DFT results

With r²SCAN, we obtain for Cs2Ba4Sc20Hf2Ge6N17 (I4/mmm) (remark: the magnetic order is undecided) a maximum atomic magnetic moment μ_max of 0.07 μB, a μ_0M of 0.02 T, a magnitude of the spin polarization at the Fermi level of 13 % and a ferromagnetic stabilization energy relative to the lowest competing magnetic order of 2 meV per magnetic atom. With r²SCAN, we obtain for Lu3Co34Ga33 (P4/m) (remark: the magnetic order is undecided) a maximum atomic magnetic moment μ_max of 0.91 μB, a μ_0M of 0.00 T and a magnitude of the spin polarization at the Fermi level of 0.00 %. Calculations on Sr9Ir5O24 (strontium iridium oxide) (R-3c) with r²SCAN yield a maximum atomic magnetic moment μ_max of 1.05 μB, a μ_0M of 0.00 T and a ferromagnetic stabilization energy relative to the lowest competing magnetic order of -88 meV per magnetic atom. Calculations on BaFeO4 (barium iron oxide) (Pnma) with HSE yield a maximum atomic magnetic moment μ_max of 1.42 μB, a μ_0M of 0.00 T and a ferromagnetic stabilization energy relative to the lowest competing magnetic order of -4 meV per magnetic atom. With r²SCAN, we obtain for Sc3Mg2Mo6In4C6 (P-3c1) a maximum atomic magnetic moment μ_max of 0.18 μB, a μ_0M of 0.00 T, a magnitude of the spin polarization at the Fermi level of 0.00 % and a ferromagnetic stabilization energy relative to the lowest competing magnetic order of -5 meV per magnetic atom. With r²SCAN, we obtain for Y2ThNi2 (Pnnm) a maximum atomic magnetic moment μ_max of 0.11 μB, a μ_0M of 0.08 T, a magnitude of the spin polarization at the Fermi level of 25 % and a ferromagnetic stabilization energy relative to the lowest competing magnetic order of 17 meV per magnetic atom. With r²SCAN, we obtain for Y7Ir16SbO48 (P-31m) a maximum atomic magnetic moment μ_max of 0.61 μB, a μ_0M of 0.00 T and a ferromagnetic stabilization energy relative to the lowest competing magnetic order of -8 meV per magnetic atom. With r²SCAN, we obtain for L12 MnPt3 (Pm-3m) a maximum atomic magnetic moment μ_max of 4.06 μB, a μ_0M of 0.89 T, a magnitude of the spin polarization at the Fermi level of 22 % and a ferromagnetic stabilization energy relative to the lowest competing magnetic order of 29 meV per magnetic atom. In the lab, MnPt3 (Pm-3m) shows an ordered moment of 3.6 μB (Cu3Au type, for Mn, 77 K, neutron diffraction and magnetization) and a saturation magnetisation of 0.804 T (Cu3Au (L1_2) type, 80 K). With optB86b-vdW, we obtain for AgCuReCl6 (P21) a maximum atomic magnetic moment μ_max of 1.57 μB, a μ_0M of 0.00 T and a ferromagnetic stabilization energy relative to the lowest competing magnetic order of -29 meV per magnetic atom. With r²SCAN, we obtain for La2BC (P21/m) (remark: the magnetic order is undecided) a maximum atomic magnetic moment μ_max of 0.03 μB, a μ_0M of 0.03 T and a magnitude of the spin polarization at the Fermi level of 13 %. Calculations on Pt15TcS16 (I-4) with r²SCAN yield a maximum atomic magnetic moment μ_max of 2.02 μB, a μ_0M of 0.00 T and a ferromagnetic stabilization energy relative to the lowest competing magnetic order of -1.8 meV per magnetic atom. Calculations on Sr7LaMnNb15O48 (P1) with r²SCAN (remark: the magnetic order is undecided) yield a maximum atomic magnetic moment μ_max of 2.45 μB, a μ_0M of 0.04 T and a ferromagnetic stabilization energy relative to the lowest competing magnetic order of 0.0 meV per magnetic atom.